First-principles data

| formula | symmetry | system | method | remark | result |
|---|---|---|---|---|---|
| Tl2SiS3 | P-1, No. 2 | v(S), 2i position, fractional coordinates 0.13, 0.51, 0.23 | r2SCAN+rVV10 with HSE06 band edges | further charges may be stable | (2+/+) defect level above the top of the valence band 0.79 eV; (2+/+) defect level below the bottom of the conduction band 1.85 eV; (+/0) defect level above the top of the valence band 0.85 eV; (+/0) defect level below the bottom of the conduction band 1.79 eV; (0/2−) defect level above the top of the valence band 2.45 eV; (0/2−) defect level below the bottom of the conduction band 0.19 eV |
| yttrium tin fluoride YSnF7 | P2_1/c, No. 14 | Mg(Y), at the allowed chemical potentials that minimize its formation energy | r2SCAN with HSE06 band edges | further charges may be stable | defect formation energy E^f for a mid-gap Fermi level 0.90 eV |
| ThBa3Se5S2 | Imm2, No. 44 | - | r2SCAN+rVV10 | - | atomic volume 30.8 Å³/atom |
| BaGe2O5 | Cmce, No. 64 | v(Ge), at (0, -0.0, 0.36), Wyckoff 8f | r2SCAN with HSE06 band edges | - | no. of unpaired e⁻ (charge -4) 0.00 |